{"compound": "gaseous Ni(OH)(hfac)", "system": "name: (hexafluoroacetylacetonato)(hydroxo)nickel", "method": "G0W0@ωB97X-D3(BJ)//ωB97X-D3(BJ)", "remark": "not checked against measurements", "electron binding energy of occupied level 31, numbered downward from the highest with degenerate levels taken together [eV]": 17.3, "electron binding energy of occupied level 32, numbered downward from the highest with degenerate levels taken together [eV]": 17.3, "electron binding energy of occupied level 33, numbered downward from the highest with degenerate levels taken together [eV]": 17.8, "electron binding energy of occupied level 34, numbered downward from the highest with degenerate levels taken together [eV]": 18.1, "electron binding energy of occupied level 35, numbered downward from the highest with degenerate levels taken together [eV]": 19.0, "electron binding energy of occupied level 36, numbered downward from the highest with degenerate levels taken together [eV]": 19.0}